Computed values

* zinc-blende SiC, pair made of antisite C on the Si sublattice and a substitutional B impurity at the Si site, 3C polytype, charge 0, spin 1/2, about Cs symmetry, nucleus: C with 4 Si at 1.88 to 1.89 Å, 2.94 Å from the atom with the most spin, mean of 2 alike: DFT-HSE06 isotropic ¹³C hyperfine coupling a 14.6 MHz, axial ¹³C hyperfine coupling b (A∥ = a + 2b) 4.02 MHz, net spin on the atom (in its Voronoi cell) 0.036 electrons, net s spin on the atom (in its PAW sphere) 0.003 electrons, net p spin on the atom (in its PAW sphere) 0.021 electrons
* Ge(100)-(2×1), with one H on each dimer atom, reaction Ge-H* + SiH2(NEt2)2 → Ge-SiH2(NEt2)* + HNEt2 (ligand exchange on a hydrogen-ended surface), 1.28 nm² cell: RPBE//r2SCAN+rVV10 (remark: not checked against measurements; a lower path may exist) activation barrier (from the adsorbed state) 0.51 eV, transition-state energy (relative to the separated reactants) 1.08 eV, reverse barrier (from the adsorbed products) 0.61 eV, overall barrier (largest rise from any state to a later one, desorption included) 1.08 eV